{"compound": "triclinic C4H5IN2O", "space_group": "#2", "system": "P = 4 GPa", "method": "HSE06+D3(BJ)", "calculated band gap E_g [eV]": 4.4}
{"compound": "monoclinic SnCdCu2SeTe3", "space_group": "#8", "system": "uniaxially strained by -3% along [100], zero transverse strain", "method": "DFT-HSE06", "calculated band gap E_g [eV]": 0.6}
{"compound": "tetragonal AlIrTcTa", "space_group": "#129", "method": "MS1", "calculated band gap E_g [eV]": 0.0}
{"compound": "orthorhombic InPt2Y2", "space_group": "#71", "method": "DFT-r2SCAN", "calculated band gap E_g [eV]": 0.0}
{"compound": "rhombohedral In2YAgI6", "space_group": "#146", "system": "using the KYIn2I6 cell parameters", "method": "DFT-HSE06", "calculated band gap E_g [eV]": 3.2}
{"compound": "trigonal Al2MoNb3B2", "space_group": "#156", "method": "DFT-PBEsol", "calculated band gap E_g [eV]": 0.0}
{"compound": "triclinic C14H4Br10", "space_group": "#2", "system": "P = 2 GPa", "method": "r2SCAN+rVV10", "calculated band gap E_g [eV]": 2.7}
{"compound": "tetragonal SnCs2Cl2At2", "space_group": "#139", "system": "P = 1 GPa", "method": "HSE12", "calculated band gap E_g [eV]": 2.1}
{"compound": "orthorhombic Al2GaCo", "space_group": "#63", "system": "(010) in-plane biaxial strain of -3%, no out-of-plane cell relaxation", "method": "DFT-r2SCAN", "calculated band gap E_g [eV]": 0.0}
{"compound": "wurtzite mercury(II) telluride", "method": "SOGGA", "calculated band gap E_g [eV]": 0.0, "experiment": "HgTe (F-43m): band gap = 0.0 eV (300 K)"}
{"compound": "tetragonal Al7PSb6", "space_group": "#119", "system": "uniaxially strained by +1.5% along [100], zero transverse strain", "method": "DFT-HSE06", "calculated band gap E_g [eV]": 1.4}
{"compound": "hexagonal CoHf6Se2", "space_group": "#189", "method": "DFT-HSE06", "calculated band gap E_g [eV]": 0.0}
{"compound": "trigonal V2WS2Se4", "space_group": "#156", "method": "HSE06+D3(BJ)", "calculated band gap E_g [eV]": 0.7}
{"compound": "RhNi6Au", "space_group": "P4/mmm", "method": "optPBE-vdW", "calculated band gap E_g [eV]": 0.0}
{"compound": "monoclinic C10H10F6IN2P", "space_group": "#12", "system": "biaxial ε_∥ = -1%, (100) plane", "method": "HSE06+D3(BJ)", "calculated band gap E_g [eV]": 4.7}
{"compound": "orthorhombic CClN", "space_group": "#59", "method": "r2SCANh", "calculated band gap E_g [eV]": 7.2}